| formula | space group | system | theory | remark | result |
|---|---|---|---|---|---|
| hexagonal Ru₄SiPd | P-6m2, No. 187 | in the unit cell of Ru₄SiGe | PBE | - | average nearest-neighbor distance 2.510 Å; mean bond length between the Pd site and its 11 nearest neighbours 2.670 Å |
| orthorhombic CuGaAsBr | I2₁2₁2₁, No. 24 | [100] axis strained by -2.25%, remaining dimensions unchanged | PBE | - | average nearest-neighbor distance 2.430 Å; minimum first-shell distance around Cu 2.346 Å; longest Cu bond length in the first coordination shell 2.608 Å |
| WMoO₆ | - | sheet, biaxially strained in plane by +1.6% | PBEsol | doubtful | average nearest-neighbor distance 1.770 Å; minimum first-shell distance around W 1.684 Å; longest W bond length in the first coordination shell 2.102 Å |
| beta-NaFeO2-type magnesium silicon nitride | - | +4.5% shear deformation between [010] and [001] | LDA | - | average nearest-neighbor distance 1.815 Å; minimum first-shell distance around N 1.718 Å; longest N bond length in the first coordination shell 1.759 Å |
| CdSiSeTe₂ | - | sheet, uniaxially strained in-plane by -1%, normal to a shortest lattice vector | PBE | - | average nearest-neighbor distance 2.770 Å; z_max − z_min of the atomic positions 6.876 Å; minimum first-shell distance around Cd 2.917 Å; longest Cd bond length in the first coordination shell 2.925 Å; lateral strain ε_lat (in-plane) 0.629 % |
| monoclinic Ga₃SbN₄ | Cm, No. 8 | in the unit cell of Ga₃AlN₄ | r2SCAN | - | average nearest-neighbor distance 1.913 Å; mean bond length between the Sb site and its 4 nearest neighbours 2.141 Å |
| orthorhombic MgGeZn₂O₄ | Ima2, No. 46 | in the unit cell of MgCdZn₂O₄ | PBEsol | - | average nearest-neighbor distance 1.984 Å; mean bond length between the Ge site and its 4 nearest neighbours 2.148 Å |
| H4SnN2F2 | C2/m | +2.25% shear strain between [001] and [010] | r²SCAN+D3(BJ) | - | average nearest-neighbor distance 1.310 Å; minimum first-shell distance around Sn 2.021 Å; longest Sn bond length in the first coordination shell 2.152 Å |
| cubic ZrCuHg₂ | F-43m, No. 216 | (001)-plane biaxial strain: +3%, cell clamped out of plane | r2SCAN | - | average nearest-neighbor distance 2.956 Å; minimum first-shell distance around Zr 2.956 Å; longest Zr bond length in the first coordination shell 2.956 Å |
| stannite-type copper manganese tin selenide | - | in the unit cell of Cu₂HgSnSe₄ | PBEsol | - | average nearest-neighbor distance 2.471 Å; mean bond length between the Mn site and its 4 nearest neighbours 2.527 Å |
| orthorhombic Ni₂InSb | Pmn2₁, No. 31 | +1.8% shear deformation between [001] and [010] | PBEsol | - | average nearest-neighbor distance 2.558 Å; minimum first-shell distance around In 2.633 Å; longest In bond length in the first coordination shell 2.836 Å |
| trigonal Cd₂ZnS₂Se | P3m1, No. 156 | [11-20] axis strained by +3.6%, remaining dimensions unchanged | PBE | - | average nearest-neighbor distance 2.501 Å; minimum first-shell distance around Zn 2.366 Å; longest Zn bond length in the first coordination shell 2.572 Å |
| WMoCSi | Pmm2 | +1% biaxial strain in the (100) plane, other dimensions held | PBE | - | average nearest-neighbor distance 2.301 Å; minimum first-shell distance around Mo 2.217 Å; longest Mo bond length in the first coordination shell 2.517 Å |
| monoclinic CoPt₂NiSi₄ | Pm, No. 6 | +4.5% shear deformation between [001] and [010] | PBEsol | - | average nearest-neighbor distance 2.300 Å; minimum first-shell distance around Pt 2.368 Å; longest Pt bond length in the first coordination shell 2.873 Å |
| NbMoS4 | P-6m2 | +1.5% uniaxial strain along [11-20], other dimensions held | PBE+D3(BJ) | - | average nearest-neighbor distance 2.431 Å; minimum first-shell distance around Nb 2.449 Å; longest Nb bond length in the first coordination shell 2.456 Å |
| rhombohedral ReNa₂Cl₆ | R-3, No. 148 | in the unit cell of ReAg₂Cl₆ | rVV10 | - | average nearest-neighbor distance 2.462 Å; mean bond length between the Na site and its 3 nearest neighbours 2.722 Å |